Simulation summary

According to r2SCAN, NaCaC2 (Imm2) has a volume of 17.4 Å³ per atom.
At the r²SCAN+rVV10 level, Sr₃NbAs₃O (Pnma) shows a volume of 27.6 Å³ per atom.
According to PBEsol, DyPd₂Sn (P6₃/mmc) has a mean linear thermal expansion at 300 K in the full quasi-harmonic approximation by PBEsol of 12.6 10⁻⁶/K and a share of the positive part of the expansion at 300 K that modes with a negative Grüneisen parameter cancel, by PBEsol of 0.0 %.
According to r²SCAN+rVV10, averaged at 300 K, SrCd₂SbAs (P2₁/m) has a mean hole mass of 0.21 mₑ.
According to HSE06, SrZn₂O₃ (Cmc2₁) has a net magnetic moment of 0.00 μB per atom.
According to r²SCAN+rVV10, manganese germanium diphosphide chalcopyrite has a density of 3.86 g/cm³, an energy above competing phases of 91 meV/atom and a cohesive energy of 3.91 eV/atom.
According to r2SCAN, cubic Sr2Si (Fm-3m) has an electronic permittivity of 9.34, a lowest optical vibration at Γ of 121 cm⁻¹ and a highest vibration at Γ, with the longitudinal shift of 245 cm⁻¹.
At the r²SCAN with the coupling to phonons level, Li₂Au₃Sn (P3̄m1) shows a Sommerfeld coefficient γ in r2SCAN of 6.14 mJ/(mol K²).
According to r²SCAN+rVV10, K₆Au₂SiO₄ (F4̄3m) has a volume of 24.6 Å³ per atom.
According to PET-OMat, Dy2NiAs2 (P63/mmc) has a rise of pressure for each kelvin at fixed volume and 300 K by a learned potential of 2.54 MPa/K.
At the PBEsol level, AuGa2Al3 (Cmcm) shows a formation energy of -0.17 eV per atom.
At the r2SCAN level, MgAs₂O₄ (P2₁/c) shows a net magnetic moment of 0.00 μB per atom.